First-principles data

With r²SCAN+rVV10, we obtain for Ba4CuInBi4 (space group #62) a total magnetic moment per atom of 0.00 μ_B/atom.